- TiVO4 (space group No. 119), -3% isotropic strain within the (110) plane: DFT (PBE) out-of-plane strain ε_⊥ for the (110) orientation 3.144 %
- ScCo4Al8 (space group No. 139), +1.6% isotropic strain within the (110) plane: DFT (PBEsol) out-of-plane strain ε_⊥ for the (110) orientation -0.923 %
- BaSr2Ge3O9 (space group No. 123), +1.5% isotropic strain within the (110) plane: r2SCAN meta-GGA out-of-plane strain ε_⊥ for the (110) orientation -0.658 %
- ordered CdS0.5Se0.5 (space group No. 115), +3% isotropic strain within the (110) plane: DFT (PBE) out-of-plane strain ε_⊥ for the (110) orientation -4.312 %